Simulation summary

Compound  Space group  Case  Functional  Mean nearest-neighbour distance [Å]  z_max − z_min of the slab's atomic positions [Å]  Shortest interatomic distance [Å]
WTiO4  Pmma  (100) surface, 3.9 Å film  PBEsol  1.848  2.663  1.752
Pb3Ge2Si  P3m1  (11-20) surface, 6.8 Å film  PBE  2.708  5.423  2.331